alpha-As2Te3 (C2/m), Pb on As's site, on the 4i site with 3 Te neighbours at a mean 2.67 Å
functional: DFT-HSE06
nearest-neighbor Pb-Te distance (charge state +1): 3.03 Å
Pb dopant offset from the lattice site at q = +1: 0.82 Å
nearest-neighbor Pb-Te distance (charge state -1): 2.99 Å
Pb dopant offset from the lattice site at q = -1: 0.52 Å

CuCl2(001) surface, reaction Cu(SCH3)2* → Cu vacancy + Cu(SCH3)2(g) at a top Cu atom (originally bonded to 4 Cl), 1.67 nm² surface cell
functional: rev-vdW-DF2//r2SCAN+rVV10
remark: not checked against measurements; a lower magnetic state may exist; its electronic state is in doubt
energy required for desorption of the etch product: 3.44 eV

wurtzite ZnO with Na on 8.33% of the cation sites and Ga on 8.33% of the cation sites, stress-free, one quasi-random Zn40Na4Ga4O48 cell, uniform polarization reversal through the layered hexagonal structure
functional: r2SCAN+rVV10
remark: not checked against measurements
energy barrier for polarization reversal: 69.6 meV per formula unit
reaction energy of polarization switching, E_final − E_initial, without dopant rearrangement: 3.9 meV per formula unit
Ps = ΔP/2 along the c axis: 83.6 μC/cm²

complex of added hydrogen and a trivalent carbon center (back-bonded to three Si) near the interface in Al2O3-covered 4H-SiC(0001), in the 4H-SiC, 1.0 Å away from interface 2 with Al2O3, C face (000-1)
functional: DFT-HSE06
remark: one site in one model
spin-only total magnetic moment of the supercell, charge state 0: 0.00 μ_B

WSi2 (I4/mmm), W-Si divacancy
functional: RPBE + transition-state theory with r2SCAN vibrations
remark: the same calculation in r2SCAN missed its lab check on diffusion in compounds; a lower path may exist; uses lower magnetic states in which it wasn't relaxed
log₁₀(Dd / cm² s⁻¹) of the defect itself at 300 °C, perpendicular to the c axis: -33.9

CCCHCHCHCO adsorbed on Ir(100)
functional: RPBE//rev-vdW-DF2
remark: the same calculation in rev-vdW-DF2 missed its lab check
ΔE_form with CH4, H2O and H2 gases as the energy reference: 8.05 eV

ordered Mg0.5Zn0.5O (Pmc21), P in an interstitial position, chemically ordered alloy
functional: r2SCAN with HSE06 band edges
remark: a lower state may be missing; the host's gap may be too narrow
(+1/0) thermodynamic transition level above the valence band edge: 2.57 eV
donor ionization energy (+1/0): 1.29 eV

low-cristobalite SiO2(101) carrying 4.9 single (Q³) SiOH groups per 100 Å², reaction O-AlMeCl* + N2H4 → O-AlCl(NHNH2)* + CH4 (co-reactant's ligand exchange; following O-H* + AlMe2Cl → O-AlMeCl* + CH4; the grafted Al is bonded to one O and one OH of the surface), 1.63 nm² supercell
functional: transition-state theory on rev-vdW-DF2//r2SCAN+rVV10
remark: r2SCAN+rVV10 missed its lab check on barriers; a lower path may exist
log10 of the pseudo-first-order rate constant (s⁻¹) for reaction of a free site with the gas at 1 Torr and 300 °C: 0.6
log10 of the pseudo-first-order rate constant (s⁻¹) for reaction of a free site with the gas at 1 Torr and 400 °C: 0.7
log10 surface reaction rate constant (s⁻¹, from the adsorbed state, 100 °C): -3.8
log10 surface reaction rate constant (s⁻¹, from the adsorbed state, 200 °C): -0.5
log10 surface reaction rate constant (s⁻¹, from the adsorbed state, 300 °C): 1.6
log10 surface reaction rate constant (s⁻¹, from the adsorbed state, 400 °C): 3.1